Calculated properties

| Compound | Theory | Remark | Result |
|---|---|---|---|
| lone scandium atom on a free-standing one-layer 1T-PtS<sub>2</sub> membrane with two S vacancies, one in each face and as near each other as possible | r2SCAN+rVV10 | not checked against measurements; the empty opening is metastable; a trap on the path costs more to leave; leaving the opening costs more | through-sheet diffusion barrier from where the atom lands 0.37 eV |
| one Ca atom on free-standing pristine monolayer 1T-ZrS2 | RPBE on r2SCAN+rVV10 geometries | not checked against measurements; may not be converged; assumes that the spin changes freely | through-sheet diffusion barrier from where the atom lands 4.29 eV |
| one Nb atom on free-standing monolayer 1H-MoSe2 with one Se vacancy in the upper face | r2SCAN+rVV10 | not checked against measurements; from below, a trap on the path costs more to leave; the highest hop lies on one face, not in the crossing; assumes that the spin changes freely | penetration barrier from above, relative to the landing site 3.68 eV; E<sub>a</sub> for penetration of the sheet from below, from the landing site 0.56 eV |
| single Pb atom on suspended single-layer GaSe with one V_Se in the top face | RPBE on r2SCAN+rVV10 geometries | not checked against measurements; from below, a trap on the path costs more to leave; assumes that the spin changes freely | penetration barrier from above, relative to the landing site 2.22 eV; E<sub>a</sub> for penetration of the sheet from below, from the landing site 1.20 eV |
| Re/1T-PtS<sub>2</sub> monolayer with one upper-face S monovacancy (one Re atom, no substrate) | rev-vdW-DF2 on r2SCAN+rVV10 geometries | not checked against measurements; the saddle is unconfirmed; a trap on the path costs more to leave; from below, a trap on the path costs more to leave | penetration barrier from above, relative to the landing site 3.59 eV; E<sub>a</sub> for penetration of the sheet from below, from the landing site 0.81 eV |
| one O atom on free-standing monolayer h-BN with a vacancy cluster of one N and its three nearest neighbours | HSE06-D3(BJ) on r2SCAN+rVV10 geometries | r2SCAN+rVV10 missed the one such barrier measured; bonds of the sheet break open; only between two bound sites, not for getting free; leaving the opening costs more; partly strain, at r2SCAN+rVV10's lattice constant | permeation barrier across the sheet relative to the landing site 0.04 eV |
| one Sr atom on free-standing monolayer h-BN with a 21.8° tilt boundary of pentagons and heptagons, with N-N bonds | RPBE on r2SCAN+rVV10 geometries | not checked against measurements | penetration barrier from above, relative to the landing site 4.06 eV; E<sub>a</sub> for penetration of the sheet from below, from the landing site 5.11 eV |
| one Ca atom on free-standing monolayer 1H-MoTe2 with O in place of one Te of the upper face | HSE06+rVV10 on r2SCAN+rVV10 geometries | not checked against measurements | penetration barrier from above, relative to the landing site 3.36 eV; E<sub>a</sub> for penetration of the sheet from below, from the landing site 1.66 eV |
| single Zn atom on freestanding monolayer 1H-MoS<sub>2</sub> with a top-and-bottom S pair both substituted by O | r2SCAN+rVV10 | not checked against measurements | through-sheet diffusion barrier from where the atom lands 4.89 eV |
| one H atom on free-standing monolayer h-BN with a six-atom hole (one ring) whose 6 rim atoms each carry one H | r2SCAN+rVV10 | r2SCAN+rVV10 missed the one such barrier measured; a lower path may be missing; changing places with one of the sheet's atoms may be far easier; changing places with one of the sheet's atoms is probably far easier | permeation barrier across the sheet relative to the landing site 0.53 eV; relative energy ΔE at the permeation TS (vs. free atom) 0.05 eV; transition-state energy for crossing the sheet vs. ½ H<sub>2</sub> 2.38 eV; transmission transition-state energy referenced to the adsorbed atom on the undefected layer 0.12 eV |
| lone strontium atom on a free-standing one-layer 1T-HfS<sub>2</sub> membrane with two S vacancies, one in each face and as near each other as possible | rev-vdW-DF2 on r2SCAN+rVV10 geometries | not checked against measurements; assumes that the spin changes freely | through-sheet diffusion barrier from where the atom lands 1.84 eV |
| lone strontium atom on a free-standing one-layer 1T-ZrS<sub>2</sub> membrane with two S vacancies, one in each face and as near each other as possible | HSE06+rVV10 on r2SCAN+rVV10 geometries | not checked against measurements; the empty opening is metastable; assumes that the spin changes freely | through-sheet diffusion barrier from where the atom lands 1.28 eV |
| lone Sr atom on free-standing graphene with a N–O alternately co-doped double vacancy (4 rim atoms substituted) | r2SCAN+rVV10 | not checked against measurements; leaving the opening costs more | through-sheet diffusion barrier from where the atom lands 1.94 eV |
| one O atom on defective freestanding ML 1H-MoS<sub>2</sub> (single S vacancy in the top plane) | HSE06-D3(BJ) on r2SCAN+rVV10 geometries | r2SCAN+rVV10 missed the one such barrier measured; bonds of the sheet break open; the guest pulls one of the sheet's atoms from its place; assumes that the spin changes freely; partly strain, at r2SCAN+rVV10's lattice constant | barrier to pass through the sheet from where it lands, from above 6.39 eV; permeation barrier from below, referenced to the landing site 2.92 eV |
| one Ca atom on free-standing monolayer 1H-WS2 with two neighbouring S vacancies in the upper face | RPBE on r2SCAN+rVV10 geometries | not checked against measurements | penetration barrier from above, relative to the landing site 7.33 eV; E<sub>a</sub> for penetration of the sheet from below, from the landing site 7.52 eV |
| h-BN monolayer (free-standing) with a four-atom hole from one N and its three neighbours, 6 rim atoms each holding one H, plus one Br atom | r2SCAN+rVV10 | r2SCAN+rVV10 missed the one such barrier measured; the atom probably desorbs more easily than it passes | permeation barrier across the sheet relative to the landing site 1.79 eV; penetration barrier with respect to the deepest adsorption minimum 1.83 eV |
| single B atom + free-standing monolayer h-BN with a 6-atom, one-ring pore and 6 rim atoms each terminated by one H | r2SCAN+rVV10 | r2SCAN+rVV10 missed the one such barrier measured; bonds of the sheet break open; a trap on the path costs more to leave; changing places with one of the sheet's atoms may be far easier | permeation barrier across the sheet relative to the landing site 1.05 eV |
| single Cs atom on free-standing monolayer 1H-MoTe<sub>2</sub> with a single Mo vacancy | HSE06+rVV10 on r2SCAN+rVV10 geometries | not checked against measurements; assumes that the spin changes freely | through-sheet diffusion barrier from where the atom lands 3.52 eV |
| one O atom on free-standing graphene with a single C vacancy whose 3 rim atoms are replaced by N | r2SCAN+rVV10 | r2SCAN+rVV10 missed the one such barrier measured; bonds of the sheet break open | permeation barrier across the sheet relative to the landing site 2.49 eV; relative energy ΔE at the permeation TS (vs. free atom) -0.40 eV; transition-state energy for crossing the sheet vs. ½ O<sub>2</sub> 2.41 eV; transmission transition-state energy referenced to the adsorbed atom on the undefected layer 1.40 eV |
| one Cs atom on free-standing monolayer 1H-MoSe2 with two neighbouring empty Se columns | RPBE on r2SCAN+rVV10 geometries | not checked against measurements | through-sheet diffusion barrier from where the atom lands 3.51 eV |
| one Cd atom on free-standing monolayer 1H-TaS2 with O in place of one S of the upper face | rev-vdW-DF2 | not checked against measurements | penetration barrier from above, relative to the landing site 3.97 eV; E<sub>a</sub> for penetration of the sheet from below, from the landing site 4.03 eV |
| one H atom on free-standing monolayer 1H-WSe2 with one Se vacancy in the upper face | r2SCAN+rVV10 | r2SCAN+rVV10 missed the one such barrier measured; the highest hop lies on one face, not in the crossing | barrier to pass through the sheet from where it lands, from above 2.43 eV; permeation barrier from below, referenced to the landing site 0.29 eV; relative energy ΔE at the permeation TS (vs. free atom) -0.18 eV; transition-state energy for crossing the sheet vs. ½ H<sub>2</sub> 2.15 eV |
| one S atom on free-standing monolayer 1H-MoS2 with two S vacancies, one in each face and as close as they can be | rev-vdW-DF2 on r2SCAN+rVV10 geometries | r2SCAN+rVV10 missed the one such barrier measured; bonds of the sheet break open; only between two bound sites, not for getting free; assumes that the spin changes freely; leaving the opening costs more; changing places with one of the sheet's atoms may be far easier; partly strain, at r2SCAN+rVV10's lattice constant | permeation barrier across the sheet relative to the landing site 2.81 eV |
| one H atom on free-standing graphene with a six-atom hole (one ring) whose 6 rim atoms each carry one H | r2SCAN+rVV10 | r2SCAN+rVV10 missed the one such barrier measured; changing places with one of the sheet's atoms may be far easier; changing places with one of the sheet's atoms is probably far easier | permeation barrier across the sheet relative to the landing site 2.10 eV; relative energy ΔE at the permeation TS (vs. free atom) 0.06 eV; transition-state energy for crossing the sheet vs. ½ H<sub>2</sub> 2.39 eV; transmission transition-state energy referenced to the adsorbed atom on the undefected layer 0.91 eV |
| one In atom on free-standing pristine graphene, at 2% biaxial tension | rev-vdW-DF2 on r2SCAN+rVV10 geometries | not checked against measurements | through-sheet diffusion barrier from where the atom lands 11.36 eV |
| Cs single atom on defective free-standing 1H-WS<sub>2</sub> monolayer with a four-atom vacancy (1 W + 3 neighbouring S) cut from the upper side | RPBE on r2SCAN+rVV10 geometries | not checked against measurements | penetration barrier from above, relative to the landing site 5.47 eV; E<sub>a</sub> for penetration of the sheet from below, from the landing site 5.48 eV |
| single Sc atom on freestanding monolayer 1H-TaS<sub>2</sub> with an O_S substitutional defect in the upper face | RPBE on rev-vdW-DF2 geometries | not checked against measurements | penetration barrier from above, relative to the landing site 3.79 eV; E<sub>a</sub> for penetration of the sheet from below, from the landing site 3.38 eV |
| single Re atom on freestanding monolayer 1H-MoTe<sub>2</sub> with an O_Te substitutional defect in the upper face | rev-vdW-DF2 on r2SCAN+rVV10 geometries | not checked against measurements; leaving the opening costs more | penetration barrier from above, relative to the landing site 1.14 eV; E<sub>a</sub> for penetration of the sheet from below, from the landing site 0.13 eV |
| lone indium (In) atom on free-standing monolayer h-BN with an isolated B vacancy, lattice stretched 4% in both in-plane directions | r2SCAN+rVV10 | not checked against measurements; leaving the opening costs more | through-sheet diffusion barrier from where the atom lands 0.26 eV |
| single Hf atom on freestanding monolayer 1H-MoSe<sub>2</sub> with an O_Se substitutional defect in the upper face | rev-vdW-DF2 on r2SCAN+rVV10 geometries | not checked against measurements; from below, a trap on the path costs more to leave; the highest hop lies on one face, not in the crossing; leaving the opening costs more | penetration barrier from above, relative to the landing site 1.85 eV; E<sub>a</sub> for penetration of the sheet from below, from the landing site 0.00 eV |
| one V atom on free-standing monolayer 1H-MoSe2 with a vacancy of one Mo and three of its Se neighbours (cut from the upper face) | r2SCAN+rVV10 | not checked against measurements; leaving the opening costs more | penetration barrier from above, relative to the landing site 0.82 eV; E<sub>a</sub> for penetration of the sheet from below, from the landing site 0.82 eV |
| one Zn atom on free-standing monolayer 1T-PtSe2 with one Pt vacancy | RPBE on r2SCAN+rVV10 geometries | not checked against measurements; may not be converged; a trap on the path costs more to leave; from below, a trap on the path costs more to leave; the highest hop lies on one face, not in the crossing; leaving the opening costs more | penetration barrier from above, relative to the landing site 0.05 eV; E<sub>a</sub> for penetration of the sheet from below, from the landing site 1.44 eV |